Calculated properties

Q: What does r²SCAN+rVV10 give for intermetallic Sr₂AgAuBi₂ (P-6m2)?
A: The EFG V_zz (Sr) is 0.48 ×10²¹ V/m², the EFG asymmetry (Sr) is 0.00, the magnitude of the Sr quadrupole coupling constant is 3.56 MHz, the highest Sr NQR frequency is 0.593 MHz, the EFG V_zz (Ag) is 14.1 ×10²¹ V/m² and the EFG asymmetry (Ag) is 0.00.

Q: What does r2SCAN give for intermetallic ScAu₂Al₂ (I4/mmm)?
A: The volume-normalised absorption cross-section of a small spherical particle in water over 400–700 nm is 18 μm²/μm³ and the volume-normalised absorption cross-section of a small spherical particle in water over 700–1350 nm is 6.1 μm²/μm³.